1. Ga3AlP4 (space group P-43m), Bi on Al's site, an ordered alloy: DFT (r2SCAN) Bader charge on Bi for defect charge state q = +2 0.80 e, Bader charge on Bi for defect charge state q = +1 0.82 e, Bader charge on Bi for defect charge state q = 0 0.84 e